crystal & symmetry & case & expt. & functional & remark & formation energy per atom [eV atom⁻¹] \\
\hline
Sn3PbSe4 & - & sheet & - & DFT-PBEsol & - & -0.37 \\
Al$_3$B$_2$P$_2$As$_3$ & No. 160 & - & - & MACE-MPA-0 (machine-learned potential) & - & -0.15 \\
EuPbS2 & R-3m & - & - & DFT-r2SCAN & doubtful: it includes the strain energy of another functional's geometry & -1.56 \\
PbBaCs$_8$Br$_{12}$ & No. 148 & - & - & DFT-r2SCAN & doubtful: it includes the strain energy of another functional's geometry & -2.08 \\
Hf$_2$CdCuO$_6$ & No. 146 & - & - & DFT-PBEsol & - & -2.40 \\
LaScH4 & R-3m & - & - & DFT-PBE & - & -0.57 \\
WNbS$_2$Se$_2$ & No. 6 & 2D sheet, layer number N = 1 & - & PBE+D3(BJ) & - & -0.77 \\
MgZnH3F & Cm & - & - & PET-MAD-S 1.6 (machine-learned potential) & - & -0.81 \\
ZrHfBa$_4$Si$_4$O$_{16}$ & No. 75 & - & - & SevenNet-0 (machine-learned potential) & - & -3.11 \\
FeAgAs & No. 129 & - & - & MACE-MPA-0 (machine-learned potential) & - & -0.02 \\
CrW$_3$O$_{12}$ & No. 25 & - & - & DFT-PBE & - & -1.97 \\
Pt$_3$Te$_4$S$_2$ & No. 146 & - & - & PET-OMat-S (machine-learned potential) & - & -0.35 \\
ZnCdSSe & No. 160 & - & - & PW91 & doubtful: it includes the strain energy of another functional's geometry & -0.68 \\
PtRhO$_4$ & No. 65 & - & - & MACE-MPA-0 (machine-learned potential) & - & -0.78 \\
WTiC & No. 156 & - & - & DFT (LDA) & doubtful: it includes the strain energy of another functional's geometry & -0.50 \\
ZnAl2Se4 & I-4 & - & - & DFT-r2SCAN & - & -0.99 \\
WTiNa$_2$O$_6$ & No. 146 & - & - & DFT-PBEsol & - & -2.49 \\
In$_2$Cd$_3$SiO$_8$ & No. 8 & - & - & DFT-PBE & - & -1.51 \\
CdHgSSe & P3m1 & - & - & DFT-PBEsol & doubtful: it includes the strain energy of another functional's geometry & -0.35 \\
Cd4Te3S & P-43m & - & - & DFT-PBE & - & -0.49 \\
PdLi$_2$O$_2$ & No. 71 & - & - & DFT-PBE & - & -1.37 \\
Al$_4$SiO$_8$ & No. 12 & - & - & SevenNet-0 (machine-learned potential) & - & -2.95 \\
Sc$_3$In$_3$Ga$_2$BAl$_3$N$_{12}$ & No. 143 & - & - & PET-OMat-S (machine-learned potential) & - & -0.81 \\
LiGeSi & No. 160 & - & - & PET-MAD-S 1.6 (machine-learned potential) & - & -0.09 \\
Li$_2$CS$_3$ & No. 15 & - & - & DFT-PBEsol & - & -0.51 \\
tungsten telluride (WTe$_2$) & No. 31 & - & formation enthalpy -38 kJ/mol (single crystal, 298.15 K, fluorine combustion calorimetry) & PBE+D3(BJ) & - & -0.08 \\
Li3AgH4F8 & R-3m & - & - & SevenNet-l3i5 (machine-learned potential) & - & -2.06 \\
ZnCdSeTe & No. 156 & - & - & SevenNet-l3i5 (machine-learned potential) & - & -0.50 \\
NiTiGe$_2$ & No. 31 & - & - & PET-OMat-S (machine-learned potential) & - & -0.32 \\
InY$_4$N$_5$ & No. 71 & - & - & optB88-vdW & doubtful: it includes the strain energy of another functional's geometry & -1.56 \\
stannous oxide (SnO) & No. 57 & 2D sheet, layer number N = 1 & - & vdW-DF-cx & - & -1.27 \\
Mn$_2$LiNaS$_4$ & No. 25 & - & - & DFT-PBEsol & not the ground state & -0.84 \\